Computed values

MoSSe [No. 156] by rev-vdW-DF2 => G_VRH 34.31 GPa, isotropic Young's modulus in the Voigt–Reuss–Hill (VRH) scheme 84.38 GPa, elastic tensor component C11 182.1 GPa, elastic tensor component C12 9.32 GPa, elastic tensor component C13 30.06 GPa, elastic tensor component C33 46.19 GPa
NaAgO [No. 139] by HSE06@PBE => calculated band gap 2.44 eV
Y166 (YMn₆Sn₆) [No. 191] by PBEsol => net magnetization 1.00 μ_B/atom
RuAs₄ [No. 14], ε_biax = -1% in the (100) plane by PBE => strain energy per atom 2.332 meV/atom, mean in-plane stress σ_∥ (positive = tensile) -1.902 GPa
In₇Sb₅As₂ [No. 160] by PBE => cell volume per atom 35.0 Å³ per atom
TaSbO5 [Amm2] by PBEsol => cell volume per atom 13.8 Å³ per atom
InAlN2 [P3m1] by PBE (remark: without LO-TO splitting) => highest phonon wavenumber at q = 0 (without LO–TO splitting) 689 1/cm
Pt₂SSeTe₂ [No. 156] by PBE+D3(BJ) => formation energy -0.02 eV per atom